DFT results

one-shot HSE06 on r²SCAN+rVV10 orbitals and geometries run on a free-standing (111) film of 5 cation layers cut from polar orthorhombic (Pca21) Hf0.5Zr0.5O2, polar axis c, Hf and Zr in alternate planes, with 1 H2O taken up on each face and 1 × (H⁺ taken off on the positive face and H⁺ added on the negative face) per 45 Å² cell (remark: this method missed its lab check; sensitive to the arrangement of H; the k-mesh can miss a band edge) finished: ionisation energy (from the bulk band edge, polarization's positive face) = 7.72 eV, ionisation energy (from the bulk band edge, polarization's negative face) = 7.04 eV
one-shot HSE06 on r²SCAN+rVV10 orbitals and geometries run on a free-standing (001) film of 6 cation layers cut from antipolar orthorhombic (Pbca) ZrO2, indexed on a 10.1 × 5.3 × 5.1 Å cell, in-plane lattice relaxed, with areas as cut, bare (remark: not checked against measurements; the k-mesh can miss a band edge) finished: ionisation energy (mean of both faces) = 7.73 eV, electron affinity (mean of both faces) = 2.66 eV, computed band gap (counting any surface states) = 5.07 eV